Calculated properties

At the HSE level, a neutral N interstitial in RhPd4 (space group R-3m) (35-atom cell, Pd-rich) (remark: doubtful: it includes the strain energy of another functional's geometry) shows a formation energy of 1.12 eV.

At the GGA-PBEsol level, the point defect Ni_{Pd} (q = 0) in Mn-Fe-Pd-Ni compound MnFePdNi (space group Cm) (32-atom host supercell, chemical potentials taken from the elemental phases) shows a formation energy of -0.20 eV.

At the WC level, the point defect S_{i} (q = 0) in RbHS (space group Cmcm) (24-atom host supercell, chemical potentials taken from the elemental phases) (remark: doubtful: it includes the strain energy of another functional's geometry) shows a formation energy of 0.28 eV.

At the GGA-PBEsol level, the point defect V_{Ta} (q = 0) (site 2 of 2) in magnesium tantalum boride (MgTa3B8) (space group P6/mmm) (48-atom host supercell, chemical potentials taken from the elemental phases) (remark: doubtful) shows a formation energy of 2.69 eV.

According to HSE, the point defect V_{Al} (q = 0) (next to 6 Al, 4 Ir and 4 Pt) in Ir-Pt-Ni-Al compound Ir2PtNiAl4 (space group P4mm) (32-atom host supercell, chemical potentials taken from the elemental phases) (remark: doubtful: it includes the strain energy of another functional's geometry) has a formation energy of 2.27 eV.

At the PET-MAD-S 1.6 (machine-learned potential) level, a neutral C interstitial in Hf2Zr2Al3 (space group Cmmm) (28-atom cell, from the pure elements) shows a formation energy of 0.97 eV.

At the GGA-PBEsol level, the point defect V_{O} (q = 0) (site 2 of 2) in platinum nickel oxide (PtNi3O6) (space group R3) (40-atom host supercell, chemical potentials taken from the elemental phases) shows a formation energy of 2.42 eV.

According to GGA-PBEsol, a neutral Ca-on-Ba antisite in BaSrCa2Pt (space group P4/mmm) (30-atom cell, from the pure elements) has a formation energy of -0.05 eV.